Simulation summary

formula, symmetry, case, functional, remark, net magnetic moment μ [μB per atom]
monoclinic F6 Mn2 Sr1, "C2/m, no. 12", -, r2SCAN+rVV10, not the ground state, 1.1
cubic I6 Rb2 Ru1, "Fm-3m, no. 225", -, r2SCAN, -, 0.2
VSnS4, P2/c, "sheet, 1 layer", HSE06+D3(BJ), -, 0.2
MnAg3Se4, I-42m, "(100) surface, 11.7 Å film", AM05, -, 0.3